First-principles data

Within HSE06+D3, Li2Mg2Se3 in R-3m is found to have a magnetic moment of 0.0 μB/atom. AlN was studied in r2SCAN meta-GGA, where its theoretical density equals 3.28 g/cm³, its energy above the convex hull of competing phases equals -1634 meV per atom and its cohesive energy equals 5.83 eV/atom. In the lab, it shows a density of 3.26 g/cm³ (wurtzite, 300 K) and a cohesive energy of 5.76 eV per atom (heats of formation). Within HSE06 hybrid DFT, NaLiSO4 in I-4 is found to have a computed bandgap of 7.5 eV. BaAuGe in P-6m2 was studied in GGA-PBEsol, where its ρel-ph (T = 300 K, lowest-resistivity direction) equals 58.02 micro-ohm cm, its ratio of the largest to the smallest principal resistivity equals 6.77, its ρph(77 K) from Ziman's resistivity formula equals 18.42 micro-ohm cm, its temperature coefficient of the phonon-limited resistivity at 300 K equals 0.34 % per K, its electron mean free time in the Drude model at 300 K equals 3.7 fs and its ħω_p (PBEsol) equals 4.06 eV.